First-principles data

crystal; system; method; remark; result
cobalt–ruthenium neutral-atom pair in isolation; lowest-energy electronic solution found, head-on encounter, energy as E_CM; scalar-relativistic MP2; "not checked against measurements; less sure, as one determinant describes the pair poorly"; "distance of closest approach r_0 at E = 100 eV 1.005 Å; distance of closest approach r_0 at E = 300 eV 0.802 Å"
cobalt–silver neutral-atom pair in isolation; lowest-energy electronic solution found, head-on encounter, energy as E_CM; scalar-relativistic PBE0; not checked against measurements; "distance of closest approach r_0 at E = 1 eV 1.898 Å; distance of closest approach r_0 at E = 3 eV 1.780 Å; distance of closest approach r_0 at E = 10 eV 1.575 Å; distance of closest approach r_0 at E = 30 eV 1.336 Å; distance of closest approach r_0 at E = 100 eV 1.063 Å; distance of closest approach r_0 at E = 300 eV 0.824 Å"
an isolated pair of neutral In and Au atoms; lowest electronic state found, head-on collision, by centre-of-mass energy; scalar-relativistic LDA; not checked against measurements; "distance of closest approach r_0 at E = 1 eV 1.929 Å; distance of closest approach r_0 at E = 3 eV 1.864 Å; distance of closest approach r_0 at E = 10 eV 1.720 Å; distance of closest approach r_0 at E = 30 eV 1.524 Å; distance of closest approach r_0 at E = 100 eV 1.262 Å; distance of closest approach r_0 at E = 300 eV 1.009 Å"
an isolated pair of neutral Si and Ta atoms; lowest electronic state found, head-on collision, by centre-of-mass energy; scalar-relativistic Hartree-Fock; not checked against measurements; "distance of closest approach r_0 at E = 300 eV 0.796 Å; distance of closest approach r_0 at E = 1000 eV 0.561 Å; distance of closest approach r_0 at E = 3000 eV 0.3915 Å"
an isolated pair of neutral Br and Hf atoms; lowest electronic state found, head-on collision, by centre-of-mass energy; scalar-relativistic ωB97M-V; "not checked against measurements; lacks spin-orbit coupling, which matters here"; "distance of closest approach r_0 at E = 1 eV 1.866 Å; distance of closest approach r_0 at E = 3 eV 1.802 Å; distance of closest approach r_0 at E = 10 eV 1.654 Å; distance of closest approach r_0 at E = 30 eV 1.444 Å; distance of closest approach r_0 at E = 100 eV 1.164 Å"
platinum–lead neutral-atom pair in isolation; lowest-energy electronic solution found, head-on encounter, energy as E_CM; scalar-relativistic r2SCAN; "not checked against measurements; lacks spin-orbit coupling, which matters here"; "distance of closest approach r_0 at E = 1 eV 1.934 Å; distance of closest approach r_0 at E = 3 eV 1.879 Å; distance of closest approach r_0 at E = 10 eV 1.751 Å; distance of closest approach r_0 at E = 30 eV 1.567 Å; distance of closest approach r_0 at E = 100 eV 1.308 Å"
oxygen–cadmium neutral-atom pair in isolation; lowest-energy electronic solution found, head-on encounter, energy as E_CM; scalar-relativistic r2SCAN; not checked against measurements; "distance of closest approach r_0 at E = 1000 eV 0.4594 Å; distance of closest approach r_0 at E = 3000 eV 0.2972 Å"
argon–osmium neutral-atom pair in isolation; lowest-energy electronic solution found, head-on encounter, energy as E_CM; scalar-relativistic CCSD(T); "not checked against measurements; lacks spin-orbit coupling, which matters here"; "distance of closest approach r_0 at E = 1 eV 2.335 Å; distance of closest approach r_0 at E = 3 eV 1.973 Å; distance of closest approach r_0 at E = 10 eV 1.635 Å; distance of closest approach r_0 at E = 30 eV 1.359 Å; distance of closest approach r_0 at E = 100 eV 1.075 Å"
helium–iridium neutral-atom pair in isolation; lowest-energy electronic solution found, head-on encounter, energy as E_CM; scalar-relativistic Hartree-Fock; "not checked against measurements; lacks spin-orbit coupling, which matters here"; "distance of closest approach r_0 at E = 1 eV 1.837 Å; distance of closest approach r_0 at E = 3 eV 1.440 Å; distance of closest approach r_0 at E = 10 eV 1.128 Å; distance of closest approach r_0 at E = 30 eV 0.901 Å; distance of closest approach r_0 at E = 100 eV 0.665 Å"
niobium–tin neutral-atom pair in isolation; lowest-energy electronic solution found, head-on encounter, energy as E_CM; scalar-relativistic r2SCAN; not checked against measurements; "distance of closest approach r_0 at E = 1000 eV 0.701 Å; distance of closest approach r_0 at E = 3000 eV 0.4975 Å"
phosphorus–cadmium neutral-atom pair in isolation; lowest-energy electronic solution found, head-on encounter, energy as E_CM; scalar-relativistic PBE0; not checked against measurements; "distance of closest approach r_0 at E = 1000 eV 0.551 Å; distance of closest approach r_0 at E = 3000 eV 0.3747 Å"
tin–iodine neutral-atom pair in isolation; lowest-energy electronic solution found, head-on encounter, energy as E_CM; scalar-relativistic CCSD(T); not checked against measurements; "distance of closest approach r_0 at E = 1 eV 2.099 Å; distance of closest approach r_0 at E = 3 eV 2.010 Å; distance of closest approach r_0 at E = 10 eV 1.822 Å; distance of closest approach r_0 at E = 30 eV 1.573 Å; distance of closest approach r_0 at E = 100 eV 1.267 Å; distance of closest approach r_0 at E = 300 eV 1.008 Å"
silver–hafnium neutral-atom pair in isolation; lowest-energy electronic solution found, head-on encounter, energy as E_CM; scalar-relativistic r2SCAN; "not checked against measurements; lacks spin-orbit coupling, which matters here"; "distance of closest approach r_0 at E = 1 eV 2.035 Å; distance of closest approach r_0 at E = 3 eV 1.907 Å; distance of closest approach r_0 at E = 10 eV 1.689 Å; distance of closest approach r_0 at E = 30 eV 1.453 Å; distance of closest approach r_0 at E = 100 eV 1.186 Å"
beryllium–manganese neutral-atom pair in isolation; lowest-energy electronic solution found, head-on encounter, energy as E_CM; scalar-relativistic MP2; "not checked against measurements; less sure, as one determinant describes the pair poorly"; distance of closest approach r_0 at E = 3 eV 1.661 Å
neon–silicon neutral-atom pair in isolation; lowest-energy electronic solution found, head-on encounter, energy as E_CM; scalar-relativistic LDA; not checked against measurements; "distance of closest approach r_0 at E = 1 eV 1.749 Å; distance of closest approach r_0 at E = 3 eV 1.495 Å; distance of closest approach r_0 at E = 10 eV 1.220 Å; distance of closest approach r_0 at E = 30 eV 0.995 Å; distance of closest approach r_0 at E = 100 eV 0.769 Å; distance of closest approach r_0 at E = 300 eV 0.554 Å"
hafnium–rhenium neutral-atom pair in isolation; lowest-energy electronic solution found, head-on encounter, energy as E_CM; scalar-relativistic Hartree-Fock; "not checked against measurements; lacks spin-orbit coupling, which matters here"; "distance of closest approach r_0 at E = 3 eV 1.986 Å; distance of closest approach r_0 at E = 10 eV 1.686 Å; distance of closest approach r_0 at E = 30 eV 1.443 Å; distance of closest approach r_0 at E = 100 eV 1.195 Å"
lithium–potassium neutral-atom pair in isolation; lowest-energy electronic solution found, head-on encounter, energy as E_CM; scalar-relativistic PBE0; not checked against measurements; "distance of closest approach r_0 at E = 1 eV 2.050 Å; distance of closest approach r_0 at E = 3 eV 1.648 Å; distance of closest approach r_0 at E = 10 eV 1.262 Å; distance of closest approach r_0 at E = 30 eV 0.965 Å; distance of closest approach r_0 at E = 100 eV 0.639 Å; distance of closest approach r_0 at E = 300 eV 0.4176 Å"
an isolated pair of neutral As and Bi atoms; lowest electronic state found, head-on collision, by centre-of-mass energy; scalar-relativistic ωB97M-V; "not checked against measurements; lacks spin-orbit coupling, which matters here"; "distance of closest approach r_0 at E = 1 eV 1.911 Å; distance of closest approach r_0 at E = 3 eV 1.839 Å; distance of closest approach r_0 at E = 10 eV 1.680 Å; distance of closest approach r_0 at E = 30 eV 1.467 Å; distance of closest approach r_0 at E = 100 eV 1.192 Å"
sodium–xenon neutral-atom pair in isolation; lowest-energy electronic solution found, head-on encounter, energy as E_CM; scalar-relativistic MP2; not checked against measurements; distance of closest approach r_0 at E = 1000 eV 0.525 Å
calcium–thallium neutral-atom pair in isolation; lowest-energy electronic solution found, head-on encounter, energy as E_CM; scalar-relativistic ωB97M-V; not checked against measurements; "distance of closest approach r_0 at E = 300 eV 0.885 Å; distance of closest approach r_0 at E = 1000 eV 0.642 Å; distance of closest approach r_0 at E = 3000 eV 0.4521 Å"
phosphorus–vanadium neutral-atom pair in isolation; lowest-energy electronic solution found, head-on encounter, energy as E_CM; scalar-relativistic Hartree-Fock; not checked against measurements; "distance of closest approach r_0 at E = 1000 eV 0.4513 Å; distance of closest approach r_0 at E = 3000 eV 0.2957 Å"
chromium–iron neutral-atom pair in isolation; lowest-energy electronic solution found, head-on encounter, energy as E_CM; scalar-relativistic CCSD(T); "not checked against measurements; less sure, as one determinant describes the pair poorly"; "distance of closest approach r_0 at E = 1 eV 1.674 Å; distance of closest approach r_0 at E = 3 eV 1.477 Å; distance of closest approach r_0 at E = 10 eV 1.271 Å; distance of closest approach r_0 at E = 30 eV 1.099 Å"
an isolated pair of neutral Nb and Pt atoms; lowest electronic state found, head-on collision, by centre-of-mass energy; scalar-relativistic LDA; "not checked against measurements; lacks spin-orbit coupling, which matters here"; "distance of closest approach r_0 at E = 1 eV 1.686 Å; distance of closest approach r_0 at E = 3 eV 1.647 Å; distance of closest approach r_0 at E = 10 eV 1.547 Å; distance of closest approach r_0 at E = 30 eV 1.393 Å; distance of closest approach r_0 at E = 100 eV 1.172 Å"
sodium–nickel neutral-atom pair in isolation; lowest-energy electronic solution found, head-on encounter, energy as E_CM; scalar-relativistic PBE0; not checked against measurements; "distance of closest approach r_0 at E = 1000 eV 0.421 Å; distance of closest approach r_0 at E = 3000 eV 0.2775 Å"